NbVAl2 (I4/mmm) by WC -> DOS near E_F (about ±0.2 eV) 0.648 states/eV per atom, average v_F 4.474 10⁵ m/s
Nb5Ag (Cmmm), -1.5% uniaxial strain along [100] by DFT (PBEsol) -> DOS near E_F (about ±0.2 eV) 0.963 states/eV per atom, strain energy E_s 1.842 meV/atom, tension-positive uniaxial stress -2.221 GPa